Computed values

When tetrataenite (NiFe) (-0.75% [001] uniaxial strain) is calculated with EAM (force field), the E_strained − E_unstrained is 0.189 meV atom⁻¹ and the uniaxial tensile stress (negative in compression) is -0.763 GPa.
When HgCd2S2Se (P3m1) is calculated with PBEsol, the formation energy per atom is -0.48 eV/atom.
When Y2InGa5 (I4/mmm) is calculated with PBE, the ρ_calc is 6.453 g cm⁻³, the average nearest-neighbor distance ⟨dNN⟩ is 3.065 angstrom, the lattice parameter a is 6.214 angstrom, the lattice parameter c is 8.547 angstrom and the Ga-site bond length averaged over the 12 nearest neighbours is 3.079 angstrom.
When In3AlP2As2 (Pmm2) (Pm-ordered) is calculated with PBEsol, the energy relative to the Pmm2 ordering is -2.168 meV atom⁻¹.
When HfZrTi2O8 (Cm) (-1% [010] uniaxial strain) is calculated with r2SCAN, the minimum optical phonon frequency ω_min at the Γ point (imaginary modes negative) is 99.56 1/cm, the average ε∞ is 4.501 and the long-wavelength refractive index n∞ averaged over polarisation directions is 2.122.
When CdHgZn3Te5 (Cc) is calculated with HSE06+D3(BJ) (remark: doubtful: it includes the strain energy of another functional's geometry), the energy difference ΔE with respect to the Cm arrangement having 33% dissimilar-atom pairs is 0.143 meV atom⁻¹.
When Ga2Al4PAs5 (P3m1) is calculated with MACE-MPA-0 (machine-learned potential) (remark: without LO-TO splitting), the ω_max(Γ) is 389 1/cm.
When Sn2AlTaO6 (P4/mmm) is calculated with PBE, the calculated direct band gap is 1.287 eV.